DFT results

When ZrHfBr₇Cl (space group P1, No. 1) is calculated with rVV10 (remark: doubtful: it includes the strain energy of another functional's geometry), the alloy formation enthalpy from the P2 parent compounds HfZrCl₈ and HfZrBr₈ is 0.664 meV atom⁻¹. We ran PET-OMat-S (machine-learned potential) on LiCs₂SbI₄Br₂ (space group Pm, No. 6) and found that its ΔE_f is -1.20 eV per atom. When the (11-20) Sn₂SSe surface (space group R-3m, No. 166) (8.4 Å slab) is calculated with HSE06, the calculated band-gap energy is 1.46 eV. When a (100) film of SiO₂ (ca. 13 Å thick, outermost oxygen exchanged for sulfur) is calculated with PBE, the IP is 4.37 eV.